Compound	Symmetry	System	Functional	Result
orthorhombic NbWCo2	Pbcm, No. 57	-	r²SCAN	E_form -0.01 eV atom⁻¹
rhombohedral Ca3Pm3TlGeN2	R-3m, No. 166	(10-14) surface	r2SCAN+rVV10	surface energy γ 1.16 J m⁻²
Ca2MnOsO6	P21/c	-	r2SCAN+U	largest site-resolved magnetic moment 3.36 Bohr magnetons; saturation magnetisation μ_0M_s 0.00 T; lowest energy among non-FM spin configurations, referenced to FM -95 meV per magnetic atom
monoclinic PdHf2O5	C2, No. 5	-	r²SCAN	volume 11.8 Å³/atom